Calculated properties

DFT (r2SCAN) run on Sc4Rh3Ir in I4/mmm, no. 139, (103) facet finished: surface energy σ = 2.01 J m-2
DFT (r2SCAN) run on Ta8MoGa2Ge in Cccm, no. 66, (130) facet finished: surface energy σ = 2.40 J m-2
DFT (r2SCAN) run on β-RuP4 in P-1, (111) surface finished: surface energy σ = 1.24 J m-2
r2SCAN+rVV10 run on CsKSb in R-3m, no. 166, (10-11) facet finished: surface energy σ = 0.25 J m-2
DFT (r2SCAN) run on Nb4O3N in Pm-3m, no. 221, (211) facet (remark: perhaps lowered by a distortion) finished: surface energy σ = 0.19 J m-2
r2SCAN+rVV10 run on CsIn2Sb2 in Immm, no. 71, (105) facet finished: surface energy σ = 0.35 J m-2
r2SCAN+rVV10 run on C15 Laves phase BaPd2, (311) facet finished: surface energy σ = 1.16 J m-2
DFT (r2SCAN) run on ZnPtO2 in P-4m2, (203) surface finished: surface energy σ = 1.33 J m-2
r2SCAN+rVV10 run on AlTa2O6 in P42/mnm, (110) surface finished: surface energy σ = 1.15 J m-2
r2SCAN+rVV10 run on NdBiBr in P4/nmm, no. 129, (201) facet (remark: perhaps lowered by a distortion) finished: surface energy σ = 0.44 J m-2
DFT (r2SCAN) run on CaAgI3 in C2/m, (001) surface finished: surface energy σ = 0.02 J m-2
DFT (r2SCAN) run on Pt5SiSb in P4/mmm, no. 123, (101) facet finished: surface energy σ = 1.27 J m-2
DFT (r2SCAN) run on nickel monophosphide (NiP) in Fm-3m, no. 225, (310) facet, no spin (remark: perhaps lowered by a distortion) finished: surface energy σ = 0.71 J m-2
DFT (r2SCAN) run on tungstia (WO3) in P31m, no. 157, (10-10) facet finished: surface energy σ = 0.48 J m-2
DFT (r2SCAN) run on Y2NS in R-3m, no. 166, (10-14) facet finished: surface energy σ = 0.89 J m-2
DFT (r2SCAN) run on V4N3 in I4/mmm, (100) surface finished: surface energy σ = 1.42 J m-2
DFT (r2SCAN) run on HfTaCo in P4/mbm, no. 127, (210) facet, no spin finished: surface energy σ = 2.44 J m-2
r2SCAN+rVV10 run on In4GaN5 in Pna21, (010) surface finished: surface energy σ = 1.77 J m-2
DFT (r2SCAN) run on Pd5AgHg2 in I4/mmm, no. 139, (213) facet finished: surface energy σ = 1.29 J m-2
DFT (r2SCAN) run on ordered Hf0.5Zr2.5N4 in P21/m, no. 11, (101) facet finished: surface energy σ = 1.76 J m-2
DFT (r2SCAN) run on chalcopyrite BeSnP2, (111) facet (remark: may be polar) finished: surface energy σ = 1.12 J m-2
DFT (r2SCAN) run on Cu2HgSiSe3S in Cm, no. 8, (010) facet finished: surface energy σ = 0.46 J m-2
r2SCAN+rVV10 run on selenious anhydride (SeO2) in P42/mbc, no. 135, (401) facet (remark: perhaps lowered by a distortion) finished: surface energy σ = 0.47 J m-2
DFT (r2SCAN) run on NaGa2As2 in R-3m, (01-12) surface finished: surface energy σ = 0.33 J m-2
r2SCAN+rVV10 run on BeInAlSiAs4 in I-4, (102) surface finished: surface energy σ = 0.95 J m-2
DFT (r2SCAN) run on NpTa3B4O16 in C222, no. 21, (110) facet finished: surface energy σ = 0.82 J m-2
DFT (r2SCAN) run on actinium sesquioxide (Ac2O3) in C2/m, no. 12, (201) facet finished: surface energy σ = 0.87 J m-2
DFT (r2SCAN) run on MgNi2Sn in Fm-3m, no. 225, (331) facet, no spin finished: surface energy σ = 1.27 J m-2
DFT (r2SCAN) run on ZrCoBi in F-43m, no. 216, (111) facet, no spin (remark: may be polar) finished: surface energy σ = 1.69 J m-2
DFT (r2SCAN) run on HfZrC in C2/m, no. 12, (31-1) facet finished: surface energy σ = 1.88 J m-2
DFT (r2SCAN) run on InGaTeSe in R3m, (0001) surface finished: surface energy σ = 0.04 J m-2
r2SCAN+rVV10 run on ScV3O9 in C2/c, (10-1) surface finished: surface energy σ = 0.79 J m-2